Task: estimate the HSEsol result for the point defect $\mathrm{Cd_{Ga}}$ (site 1 of 2) in BaGa$_{4}$O$_{7}$ (space group Pmn2$_{1}$, No. 31) (1-in-16 replacement).
Answer: calculated largest spacing between adjacent energy levels near the Fermi level 2.643 eV, calculated gap between the highest occupied and lowest unoccupied levels 1.662 eV, net magnetic moment of the simulation cell (spin only) 1 μ_B and largest local magnetic moment (spin contribution) 0.707 μ_B